Formula, Symmetry, Method, Remark, Lowest zone-center optical phonon frequency (negative if imaginary) [cm-1]
Hf₂S₃Se, No. 156, PBE+D3(BJ), -, 24.67
MgGeN2, R3m, DFT (LDA), doubtful, 164.2
CuLiO₆Pt₂, No. 155, MACE-MPA-0 (machine-learned potential), -, -212.6
2H-CuInO₂, -, PET-OMAD-S (machine-learned potential), -, 26.86